Calculated properties

Task: estimate the SevenNet-l3i5 (machine-learned potential) result for the (100) surface of GaNi2Ge2 in Pmmn (t_film = 4.0 Å).
Answer: surface energy 0.55 J/m^2

Task: estimate the DFT (r2SCAN) result for the (10-10) surface of Hf3C2N in P-3m1 (t_film = 8.4 Å).
Answer: surface energy 4.11 J/m^2

Q: What does DFT (PBEsol) give for the (010) surface of NiPt3Co4 in Immm (t_film = 9.3 Å)?
A: The surface energy is 2.60 J/m^2.

Task: estimate the DFT (r2SCAN) result for the (10-11) surface of Rh3Mg2Ge2 in R-3m (t_film = 7.2 Å).
Answer: surface energy 1.64 J/m^2